O-deficient site (V_O) with 2 F added, close to the a-La$_{2}$O$_{3}$/a-SiO$_{2}$ interface, 1.8 Å into the amorphous La2O3 from interface 1
functional: HSE06
remark: one site in one model; includes a wider rearrangement of the stack; not checked against measurements
energy gained by binding 2 separate interstitial F atoms from 5.2 Å into a-La$_{2}$O$_{3}$ (positive if bound), E$_{F}$ at the bottom of the a-La$_{2}$O$_{3}$ conduction band: -0.65 eV